According to ωB97M-V without VV10//ωB97X-D3(BJ), gaseous Mo(cod)(CO)4 (name: tetracarbonyl(1,5-cyclooctadiene)molybdenum) (remark: not checked against measurements) has a mean static electronic polarizability of 28.7 Å³.